Crystal	System	Theory	Remark	Result
Si$_3$N$_4$/Si(001) stack	N atom (bonded to 2 Si at 1.62 to 1.68 Å with an angle of 132°; 4.0 Å from the defect's centre; 0.4 Å into the amorphous Si3N4 from the interface) at a Si vacancy (charge 0; 2.5 Å into the Si from the interface) in a stack	HSE06 ΔSCF	atoms' shifts narrowly missed their lab check; one small model of the interface; atoms move off their sites	N 1s CLS vs. mean BE inside defect-free a-Si$_3$N$_4$ -1.60 eV
HfO$_2$($\bar{1}$11) (monoclinic, hydroxylated, 2.3 terminal OH nm⁻² + 2.3 bridging OH nm⁻²)	N atom (in C12H29N3Ta; bonded to C and Ta, and to Hf of the surface) of the adsorbed product of the step O-H* + Ta(NtBu)(NEt2)3 → O-Ta(NtBu)(NEt2)2* + HNEt2, at a coverage of 0.76/nm²	HSE06 ΔSCF on r2SCAN+rVV10 geometries	not checked against measurements; the product may have lower forms	core-level N 1s binding-energy shift (relative to N bonded to C and Ta in gaseous Ta(NtBu)(NEt2)3) -0.08 eV